Simulation summary

DFT-PBEsol gives hexagonal VHfN2 (space group P-6m2, No. 187) (biaxial ε∥ = -1.2%, (0001) plane) an out-of-plane strain ε⊥ for the (0001) orientation of 0.615 %.

DFT-PBEsol gives orthorhombic GeSi2 (space group Imma, No. 74) (pressure: 1.5 GPa) a cell parameter a of 3.879 Å, a unit cell dimension b of 11.64 Å, a lattice parameter c of 5.484 Å, a density of 3.455 g/cm^3, an average nearest-neighbor distance of 2.359 Å and a shortest center-to-vertex distance in the Si coordination polyhedron of 2.341 Å.

WC predicts that m-HfO2 (biaxial ε∥ = -4.5%, (010) plane) has an electron band mass of 1.04 m_e.

DFT (LDA) gives orthorhombic AlB5As6 (space group Amm2, No. 38) an average volume per atom of 18.5 Å^3/atom.